Calculated properties

Q: What does LAK on r2SCAN geometries give for an O atom (bonded to 2 Ga and 2 Zn; 3.05 Å from the defect) at an O vacancy holding one H (charge +1; as H on metal; the missing O was bonded to 1 In and 2 Zn; nearest metals Zn at 1.8 Å, In at 2.0 Å, Zn at 2.8 Å, Zn at 2.9 Å and Zn at 3.0 Å) in a-InGaZnO (In:Ga:Zn = 1:1:2) (remark: such values missed their lab check; a learned potential made the glass)?
A: The quadrupole coupling C_Q of ¹⁷O is 2.77 MHz.

Task: estimate the HSE06 at r2SCAN's lattice result for Mg on Hf's site next to interstitial H in monoclinic HfO2 in P21/c (charge -1, C1 symmetry, local vibrational mode: the highest of 3, mainly a stretch of O-H) (remark: rough, as the stretch pulls hard on its neighbours).
Answer: harmonic wavenumber 3298 cm-1

Task: estimate the HSE06 on r2SCAN geometries (VASP) result for substitutional S solute on the P site at a coherent (111) twin boundary in boron monophosphide in F-43m (rotation-type twin, net charge +1, vs. the equivalent bulk site on whichever side of the polar fault is lower in energy) (remark: not checked against measurements; uncertain by about 0.005 eV from the potential step across the fault).
Answer: site energy (1.0 Å from the fault's middle towards the cation face, in hexagonal stacking) 0.056 eV, site energy (1.6 Å from the fault's middle towards the anion face, in cubic stacking) 0.019 eV and site energy (4.3 Å from the fault's middle towards the anion face, in cubic stacking) -0.003 eV

Q: What does HSE06 ΔSCF on r2SCAN+rVV10 geometries give for a surface Al atom (bonded to 3 O, and to F of the adsorbate; 0.2 Å above the adsorbate-free surface's top heavy atom) beside intact adsorbed octafluorocyclobutane on clean (0001)-oriented α-Al2O3 surface (surface concentration Γ = 0.73 nm⁻²) (remark: its lab check passed, but had no case like this)?
A: The core-level Al 2p3/2 binding-energy shift (relative to the substrate's own line) is 0.47 eV.